When an O atom (neighbours Ga at 1.87 Å (which has 4 O), Zn at 2.07 Å (4 O), In at 2.15 Å (5 O), In at 2.29 Å (5 O); 4.48 Å from the defect) at an O vacancy holding one H (charge 0; as H on metal; the missing O was bonded to 2 In and 1 Zn; nearest metals In at 1.8 Å, In at 2.0 Å, In at 2.6 Å, Ga at 3.2 Å and Ga at 3.3 Å) in amorphous InGaZnO4 (cooled at 270 K/ps) is calculated with r2SCAN (remark: a learned potential made the glass; this form is never the stable one in HSE06), the site-projected s spin magnetisation (PAW sphere) is 0.005 electrons and the p-orbital spin population in the atom's PAW sphere is 0.052 electrons.